DFT results

## triclinic Co2Ag3F7 (P1, #1)
r2SCANh results
energy gap at the r²SCANh level: 1.77 eV
difference between the direct and fundamental band gaps (r2SCANh): 0.00 eV

## tetragonal FeLi4O5 (I4/m, #87)
r2SCAN+U results
D_calc: 3.29 g cm⁻³
density of states at the Fermi level: 0.271 per eV per atom

## Hf2OsRhP2 (P21/m), wavelength: 633, thickness: 10
DFT (r2SCAN) results
lowest principal plasma energy: 2.04 eV
633 nm reflectivity: 52 %
−Re(ε)/Im(ε) at a wavelength of 633 nm: 0.00
lightness L*: 76
CIE a*: 1
yellowness (b*): 1

## monoclinic Ge2SeS3 (Pc, #7)
DFT (r2SCAN) results
D_calc: 3.50 g cm⁻³
energy relative to the most stable decomposition products: 11 meV atom⁻¹
crystal binding energy relative to isolated atoms: 3.56 eV atom⁻¹

## tetragonal ThCeN2 (P4/nmm, #129)
DFT (r2SCAN) results
largest atomic magnetic moment: 0.64 μ_B
saturation magnetization: 0.14 T
modulus of the electron spin polarization P(E_F): 38 %
energetic preference for ferromagnetism over the lowest-lying alternative ordering: 1 meV per magnetic atom

## tetragonal RuCoP (P4/nmm, #129)
r2SCAN+rVV10 results
D_calc: 8.44 g cm⁻³
energy relative to the most stable decomposition products: 158 meV atom⁻¹
crystal binding energy relative to isolated atoms: 5.43 eV atom⁻¹
density of states at the Fermi level: 0.81 per eV per atom

## orthorhombic TcCo2O4 (Imm2, #44)
r2SCAN+U results
cell volume per atom: 11.0 Å³/atom

## Rb2Ni3S4 (P63/mmc)
DFT-PBE results
net magnetic moment μ: 0.00 Bohr magnetons per atom